DFT results

| Compound | Symmetry | Case | Theory | Remark | Result |
|---|---|---|---|---|---|
| TiNiSi4 | F222, #22 | at p = 5 GPa | PW91 | - | density of states within about 0.2 eV of the Fermi energy 0.553 states/eV per atom |
| SrBaRu2O6 | P4/mmm, #123 | - | DFT (PBE) | doubtful: it includes the strain energy of another functional's geometry | E_f -1.8 eV atom⁻¹ |